Simulation summary

Compound; Case; Theory; Remark; Result
monoclinic hafnium oxide; Lu_Hf–Ti_Hf pair, charge +1, spin 1, about C1 symmetry, nucleus: Lu with 7 O at 2.14 to 2.30 Å, part of the defect, 3.88 Å from the atom with the most spin; DD-PBE0 on HSE06 geometries; -; atomic spin population (Voronoi partitioning) -0.004 electrons
hydroxylated (101) face of α-cristobalite (SiO₂) bearing 4.9 Q³ silanols per nm²; "etch step (*O)TiF3 + H2O(g) → *OH + TiF3(OH)(g) (H2O breaking the last Ti-O back bond; once the site has reacted with 2 HF; Ti in place of the reacting Si atom; the site also has a dative bond to *OH), 1.63 nm² slab model"; RPBE//r²SCAN+rVV10; not checked against measurements; "initial-state adsorption energy Ead (negative for binding) -0.27 eV; ΔE_rxn with reactants and products at infinite separation -0.05 eV; reaction energy from separated reactants to separated products at the most favorable site found -0.08 eV; energy of the adsorbed products relative to the separated reactants -0.18 eV; desorption energy of the gas-phase product 0.13 eV"